First-principles data

At the HSE level, a Pb₄MgS₂Se₃(112̄0) slab (R3m) (8.3 Å film) (remark: doubtful: the cells may differ in a second way, such as a distortion that only some of them made, so their differences needn't come from the stated change) shows an ionization energy of 5.20 eV. At the DFT-LDA level, Fe₂Cr₃MgO₈ (R3m) shows a mean density of states in a window of roughly ±0.4 eV centred on EF of 0.514 states/eV per atom, a spin polarization near EF of -3.21 % and a largest local magnetic moment (spin contribution) of 3.541 μ_B. At the HSE level, a magnesium boronitride(0001) slab (P6₃/m) (8.9 Å film) shows a theoretical band-gap energy of 3.07 eV. According to GGA-PBEsol, Sn₂Si₅C (I4̄) (remark: doubtful: the gap is so narrow that the bands may be inverted) has a directionally averaged hole effective mass (harmonic mean) of 0.274 m0. At the ωB97X level, neutral Au on the Br site in AuBa₂O₂Br (R3̄m) (24-atom cell) shows a theoretical widest band gap in the vicinity of the Fermi level of 7.824 eV and a theoretical E_LUMO − E_HOMO of 7.824 eV. According to GFN1-xTB (tight binding), a neutral vacancy on the Ge sublattice (site 2 of 7) in Ge₁₃C (I4̄m2) (28-atom cell) has a mean density of states in a window of roughly ±0.4 eV centred on EF of 0.243 states/eV per atom. According to AM05, Ba incorporated on the Cs sublattice (site 2 of 2) in Sn₂Cs₂O₃ (R3̄m) (12.5% Ba) has a theoretical widest band gap in the vicinity of the Fermi level of 0.859 eV and a theoretical E_LUMO − E_HOMO of 0.000 eV. At the HSE level, a CoIr₂Mo(1 0 0) slab (I4/mmm) (5.7 Å film) shows a theoretical band-gap energy of 0.00 eV. At the GGA-PBEsol level, a Cu₄Ni₄Pt(1 0 0) slab (I4/mmm) (7.6 Å film) shows a mean density of states in a window of roughly ±0.2 eV centred on EF of 1.175 states/eV per atom, a spin polarization near EF of -56.41 % and a largest local magnetic moment (spin contribution) of 0.635 μ_B. According to HSE, diyttrium tritelluride (Fddd) has an atomic volume of 35.2 Å³/atom. According to WC, a Sn₃YLa₄(1 0 0) slab (I4/mcm) (12.4 Å film) (remark: doubtful: it includes the strain energy of another functional's geometry) has a γ_surf of 1.08 J m⁻². At the GGA-PBEsol level, neutral Rh on the Nb site in Co₂RhNb₈Sb₄ (I4̄2m) (30-atom cell) shows a mean density of states in a window of roughly ±0.4 eV centred on EF of 0.762 states/eV per atom. At the GGA-PBEsol level, GaAlAg₄ (P321) shows a mean density of states in a window of roughly ±0.4 eV centred on EF of 0.285 states/eV per atom and an enthalpy of mixing ΔH_mix from the P6̄2m end members Ag₂Al and Ag₂Ga of 0.016 meV atom⁻¹. At the r²SCAN level, HfTiAg2 (P4mm) shows a lattice parameter a of 3.348 Å and a c of 6.456 Å. According to GGA-PBEsol, a CdBeSSe(112̄0) slab (P3m1) (9.5 Å film) has a CBM depth below vacuum of 3.70 eV. At the GGA-PBEsol level, a Mo₇Ta(101̄0) slab (R3̄m) (3.9 Å film) shows a γ_surf of 3.26 J m⁻².